DFT results

sulvanite-type copper vanadium telluride [P-43m, No. 215] by AK13 → calculated E$_{g}$ 0.87 eV
HfO2 [P42/nmc], +1.8% shear strain between [001] and [110] by r2SCAN meta-GGA → calculated E$_{g}$ 5.28 eV [measured: unstrained HfO2 (monoclinic, P21/c): band gap 5.7 eV]